{"compound": "amorphous Ga-Zn-O with Ga:Zn = 5:1", "system": "O atom (bonded to 2 Ga and 1 Zn; 3.84 Å from the defect) (the higher in shift of 2 such) at interstitial H (charge +1; as a hydroxyl; nearest metals Ga at 2.4 Å, Ga at 2.5 Å, Ga at 2.9 Å, Ga at 3.0 Å and Ga at 3.0 Å)", "method": "DFT (r2SCAN)", "remark": "not checked against measurements; a learned potential made the glass; without the cell's charged background, about 0.2 eV higher per unit of positive charge; with the core hole its sign may differ", "initial-state O 1s core-level binding energy shift relative to the O average in the defect-free film [eV]": 0.01, "initial-state ΔBE(O 1s) vs. the same atom without the defect [eV]": 0.06}
{"compound": "amorphous Ga-Zn-O with Ga:Zn = 2:1", "system": "O atom (bonded to 3 Ga; 3.77 Å from the defect) at interstitial H (charge -1; as a hydroxyl; nearest metals Ga at 2.4 Å, Zn at 2.7 Å, Ga at 2.7 Å, Ga at 3.0 Å and Zn at 3.1 Å)", "method": "DFT (r2SCAN)", "remark": "not checked against measurements; a learned potential made the glass; metals trap two of the electrons; without the cell's charged background, about 0.2 eV higher per unit of positive charge; with the core hole its sign may differ", "initial-state O 1s core-level binding energy shift relative to the O average in the defect-free film [eV]": -0.41, "initial-state ΔBE(O 1s) vs. the same atom without the defect [eV]": -0.77}
{"compound": "amorphous In-Ga-Zn oxide (In:Ga:Zn = 2:1:3)", "system": "O atom (bonded to 1 In, 1 Ga and 1 Zn; 2.66 Å from the defect) at interstitial H (charge -1; as H on metal; nearest metals Zn at 1.6 Å, Zn at 1.7 Å, Zn at 2.8 Å, Zn at 2.8 Å and Ga at 3.0 Å)", "method": "DFT (r2SCAN)", "remark": "not checked against measurements; a learned potential made the glass; usually not the lowest form at this charge; without the cell's charged background, about 0.2 eV higher per unit of positive charge; with the core hole its sign may differ", "initial-state O 1s core-level binding energy shift relative to the O average in the defect-free film [eV]": -0.38, "initial-state ΔBE(O 1s) vs. the same atom without the defect [eV]": -0.05}
{"compound": "amorphous Ga2O3 (a-Ga2O3)", "system": "O atom (bonded to 4 Ga; to 3 Ga without the defect; 3.01 Å from the defect) at interstitial H (charge +1; as a hydroxyl; nearest metals Ga at 2.4 Å, Ga at 2.5 Å, Ga at 2.8 Å, Ga at 3.0 Å and Ga at 3.1 Å)", "method": "DFT (r2SCAN)", "remark": "not checked against measurements; a learned potential made the glass; includes a lasting rearrangement of the glass; without the cell's charged background, about 0.2 eV higher per unit of positive charge; with the core hole its sign may differ", "initial-state O 1s core-level binding energy shift relative to the O average in the defect-free film [eV]": 0.37, "initial-state ΔBE(O 1s) vs. the same atom without the defect [eV]": 0.28}
{"compound": "amorphous In-Ga-O with In:Ga = 2:1", "system": "O atom (bonded to 3 In and 1 Ga; to 2 In and 1 Ga without the defect; 3.01 Å from the defect) at an O vacancy holding two H (charge 0; as two H on metals; the missing O was bonded to 2 In and 2 Ga; nearest metals Ga at 2.0 Å, Ga at 2.0 Å, In at 2.6 Å, In at 2.6 Å and Ga at 3.5 Å)", "method": "DFT (r2SCAN)", "remark": "not checked against measurements; a learned potential made the glass; with the core hole its sign may differ", "initial-state O 1s core-level binding energy shift relative to the O average in the defect-free film [eV]": 0.45, "initial-state ΔBE(O 1s) vs. the same atom without the defect [eV]": 0.07}
{"compound": "amorphous In-Ga-O with In:Ga = 1:2", "system": "O atom (neighbours Ga at 1.85 Å (which has 4 O), Ga at 1.86 Å (4 O), Ga at 1.96 Å (5 O); 3.0 Å from the defect) at an O vacancy (charge +2; the missing O was bonded to 3 Ga; nearest metals Ga at 2.2 Å, Ga at 2.6 Å, Ga at 2.6 Å, Ga at 3.1 Å and Ga at 3.2 Å)", "method": "DFT (r2SCAN)", "remark": "not checked against measurements; a learned potential made the glass; includes a lasting rearrangement of the glass; without the cell's charged background, about 0.2 eV higher per unit of positive charge; with the core hole its sign may differ", "initial-state O 1s core-level binding energy shift relative to the O average in the defect-free film [eV]": 0.48, "initial-state ΔBE(O 1s) vs. the same atom without the defect [eV]": 0.74}
{"compound": "amorphous Ga-Zn-O with Ga:Zn = 1:1", "system": "O atom (bonded to 1 Ga and 3 Zn; 3.87 Å from the defect) at an O vacancy holding one H (charge +1; as H on metal; the missing O was bonded to 1 Ga and 3 Zn; nearest metals Zn at 1.7 Å, Zn at 2.0 Å, Ga at 2.1 Å, Zn at 2.9 Å and Ga at 3.4 Å)", "method": "DFT (r2SCAN)", "remark": "not checked against measurements; a learned potential made the glass; without the cell's charged background, about 0.2 eV higher per unit of positive charge; with the core hole its sign may differ", "initial-state O 1s core-level binding energy shift relative to the O average in the defect-free film [eV]": 0.19, "initial-state ΔBE(O 1s) vs. the same atom without the defect [eV]": -0.16}
{"compound": "a-InGaZnO (In:Ga:Zn = 2:3:1)", "system": "O atom (bonded to 1 In and 3 Ga; 3.68 Å from the defect) at interstitial H (charge +1; as a hydroxyl; nearest metals Ga at 2.4 Å, Ga at 2.5 Å, Ga at 2.9 Å, Ga at 2.9 Å and In at 3.4 Å)", "method": "DFT (r2SCAN)", "remark": "not checked against measurements; a learned potential made the glass; without the cell's charged background, about 0.2 eV higher per unit of positive charge; with the core hole its sign may differ", "initial-state O 1s core-level binding energy shift relative to the O average in the defect-free film [eV]": 0.37, "initial-state ΔBE(O 1s) vs. the same atom without the defect [eV]": 0.07}
{"compound": "a-InGaZnO (In:Ga:Zn = 3:2:1)", "system": "O atom (bonded to 2 In, 1 Ga and 1 Zn; to 1 In, 1 Ga and 1 Zn without the defect; 2.74 Å from the defect) at interstitial H (charge -1; as H on metal; nearest metals In at 1.8 Å, In at 2.2 Å, Zn at 2.8 Å, In at 3.2 Å and Ga at 3.4 Å)", "method": "DFT (r2SCAN)", "remark": "not checked against measurements; a learned potential made the glass; usually not the lowest form at this charge; without the cell's charged background, about 0.2 eV higher per unit of positive charge; with the core hole its sign may differ", "initial-state O 1s core-level binding energy shift relative to the O average in the defect-free film [eV]": -0.41, "initial-state ΔBE(O 1s) vs. the same atom without the defect [eV]": -0.27}
{"compound": "amorphous InGaZnO4 quenched at 3 K/ps", "system": "O atom (bonded to 2 In and 1 Zn; 3.20 Å from the defect) at interstitial H (charge +1; as a hydroxyl; nearest metals Ga at 2.3 Å, Ga at 2.6 Å, In at 2.8 Å, Zn at 2.9 Å and In at 3.0 Å)", "method": "DFT (r2SCAN)", "remark": "not checked against measurements; a learned potential made the glass; includes a lasting rearrangement of the glass; without the cell's charged background, about 0.2 eV higher per unit of positive charge; with the core hole its sign may differ", "initial-state O 1s core-level binding energy shift relative to the O average in the defect-free film [eV]": -0.63, "initial-state ΔBE(O 1s) vs. the same atom without the defect [eV]": -0.14}
{"compound": "amorphous In-Ga oxide (In:Ga = 3:1)", "system": "O atom (bonded to 4 In; 2.63 Å from the defect) at an O vacancy holding two H (charge +2; as one H on metal and a hydroxyl; the missing O was bonded to 3 In and 1 Ga; nearest metals In at 2.1 Å, Ga at 2.2 Å, In at 2.2 Å, In at 2.5 Å and In at 3.4 Å)", "method": "DFT (r2SCAN)", "remark": "not checked against measurements; a learned potential made the glass; without the cell's charged background, about 0.2 eV higher per unit of positive charge; with the core hole its sign may differ", "initial-state O 1s core-level binding energy shift relative to the O average in the defect-free film [eV]": 0.23, "initial-state ΔBE(O 1s) vs. the same atom without the defect [eV]": 0.16}
{"compound": "amorphous Ga-Zn-O with Ga:Zn = 1:2", "system": "O atom (neighbours Ga at 1.87 Å (which has 4 O), Zn at 1.94 Å (4 O), Zn at 2.02 Å (4 O), Zn at 2.06 Å (4 O)), defect-free, melt-quenched sample 6", "method": "DFT (r2SCAN)", "remark": "not checked against measurements; a learned potential made the glass", "initial-state O 1s core-level binding energy shift relative to the O average in the defect-free film [eV]": 0.48}
{"compound": "amorphous In-Ga-Zn oxide (In:Ga:Zn = 1:3:6)", "system": "O atom (bonded to 4 Zn; 3.01 Å from the defect) at an O vacancy (charge +2; the missing O was bonded to 1 Ga and 2 Zn; nearest metals Zn at 2.3 Å, Zn at 2.4 Å, Ga at 2.5 Å, Zn at 2.9 Å and Ga at 3.0 Å)", "method": "DFT (r2SCAN)", "remark": "not checked against measurements; a learned potential made the glass; without the cell's charged background, about 0.2 eV higher per unit of positive charge; with the core hole its sign may differ", "initial-state O 1s core-level binding energy shift relative to the O average in the defect-free film [eV]": -0.14, "initial-state ΔBE(O 1s) vs. the same atom without the defect [eV]": 0.28}
{"compound": "a-InGaZnO (In:Ga:Zn = 3:1:1)", "system": "O atom (bonded to 2 In and 2 Zn; 3.60 Å from the defect) at interstitial H (charge -1; as a hydroxyl; nearest metals Zn at 2.4 Å, In at 2.6 Å, Ga at 2.6 Å, In at 2.7 Å and In at 2.9 Å)", "method": "DFT (r2SCAN)", "remark": "not checked against measurements; a learned potential made the glass; metals trap two of the electrons, and in HSE06 such forms are almost never as stable as charge +1; includes a lasting rearrangement of the glass; without the cell's charged background, about 0.2 eV higher per unit of positive charge; with the core hole its sign may differ", "initial-state O 1s core-level binding energy shift relative to the O average in the defect-free film [eV]": -0.05, "initial-state ΔBE(O 1s) vs. the same atom without the defect [eV]": 0.34}
{"compound": "amorphous In-Zn oxide (In:Zn = 2:1)", "system": "O atom (bonded to 3 In; 3.07 Å from the defect) at an O vacancy holding one H (charge -1; as H on metal; the missing O was bonded to 3 In; nearest metals In at 1.8 Å, In at 2.1 Å, In at 2.7 Å, In at 3.5 Å and In at 3.6 Å)", "method": "DFT (r2SCAN)", "remark": "not checked against measurements; a learned potential made the glass; it may ionize in a larger cell; metals trap two of the electrons, and in HSE06 such forms are almost never as stable as charge +1; without the cell's charged background, about 0.2 eV higher per unit of positive charge; with the core hole its sign may differ", "initial-state O 1s core-level binding energy shift relative to the O average in the defect-free film [eV]": -0.22, "initial-state ΔBE(O 1s) vs. the same atom without the defect [eV]": 0.01}
{"compound": "amorphous In-Ga-O with In:Ga = 1:1", "system": "O atom (bonded to 1 In and 2 Ga; 2.87 Å from the defect) at an O vacancy (charge +2; the missing O was bonded to 1 In and 2 Ga; nearest metals Ga at 1.7 Å, Ga at 1.8 Å, In at 2.1 Å, Ga at 2.9 Å and Ga at 3.2 Å)", "method": "DFT (r2SCAN)", "remark": "not checked against measurements; a learned potential made the glass; includes a lasting rearrangement of the glass; without the cell's charged background, about 0.2 eV higher per unit of positive charge; with the core hole its sign may differ", "initial-state O 1s core-level binding energy shift relative to the O average in the defect-free film [eV]": 0.21, "initial-state ΔBE(O 1s) vs. the same atom without the defect [eV]": 0.18}